| Formula | Space group | Method | Remark | Formation energy per atom [eV/atom] |
|---|---|---|---|---|
| Ag2ZnSn | I-4m2 | LDA | doubtful: it includes the strain energy of another functional's geometry | 0.06 |
| Li2SnF6 | P-31m | revTPSS | - | -2.76 |
| ordered Ga0.25Al0.75As0.25Sb0.75 | P3m1 | PET-OMAD-S (machine-learned potential) | - | -0.14 |
| HfZrTa2Si2 | I4mm | PBEsol | - | -0.73 |
| Mo3Ni | Pm-3n | LDA | - | 0.02 |
| RbK2Cl3 | P-3m1 | r2SCAN | - | -2.22 |
| Ti4Pt4Sn3Si | Pmm2 | PBEsol | - | -0.88 |
| Rb2K2BeP2 | R-3m | TM | - | -0.35 |
| CuAgBi | P6_3mc | r2SCAN | - | 0.24 |
| BaPtAuIn | R3m | SevenNet-l3i5 (machine-learned potential) | - | -0.65 |
| RbAlBr5Cl | P1 | r2SCAN+D3(BJ)-ATM | doubtful: it includes the strain energy of another functional's geometry | -1.44 |
| Li2AuCuTe2 | P-6m2 | PBEsol | - | -0.41 |
| Ca3Ag2Ga | P4/mmm | AM05 | - | -0.32 |
| ordered Zn0.5Cd0.5S | I-42d | PBEsol | - | -0.73 |
| Li3BiSe4 | Cmmm | PBEsol | - | -0.68 |
| KIrSe2 | P-3m1 | GAM | - | -0.39 |
| GaGeP | P3m1 | r2SCAN | - | -0.31 |
| SnZrSSe3 | P3m1 | BEEF-vdW | - | -0.86 |
| Al2CS | P-4m2 | r2SCAN | - | -0.71 |
| CaTl2Cl4 | C2/m | SevenNet-l3i5 (machine-learned potential) | - | -1.65 |
| K2HgSiS2Se2 | C2 | PET-OMAD-S+D3(BJ) (machine-learned potential) | - | -0.88 |
| Cd3ZnS3Te | P3m1 | r2SCAN | - | -0.72 |
| B4CO4 | I-4 | LDA | doubtful: it includes the strain energy of another functional's geometry | -2.02 |
| HfV2S6 | P-31m | r2SCAN | doubtful: it includes the strain energy of another functional's geometry | -1.24 |